DFT results

formula & symmetry & functional & remark & energy of formation [eV per atom] & measured \\
\hline
Nb4SeS7 & P3m1 & r²SCAN+D3(BJ) & - & -1.22 & - \\
Sr$_3$CoC$_3$P$_3$ & P6$_3$/m & SevenNet-l3i5 (machine-learned potential) & - & -0.26 & - \\
Co3Al4 & R-3m & HSE06 hybrid DFT & doubtful: it includes the strain energy of another functional's geometry & -0.28 & - \\
MoSi2 & Pnma & HSE06 hybrid DFT & doubtful: it includes the strain energy of another functional's geometry & -0.53 & MoSi2 (I4/mmm): formation enthalpy -31.48 kcal/mol (298 K) \\
Na3Cu3P2S8 & P1 & PET-OMat-S+D3(BJ) (machine-learned potential) & - & -0.65 & - \\
Cu$_4$Bi$_4$Hf$_2$O$_8$Se$_3$S & Amm2 & DFT (PBEsol) & - & -1.44 & - \\
Zr$_4$Zn$_2$In$_5$ & P2/m & r2SCAN meta-GGA & - & -0.40 & - \\
TaMo$_2$CN$_2$ & P-6m2 & GAM & doubtful: it includes the strain energy of another functional's geometry & 0.02 & - \\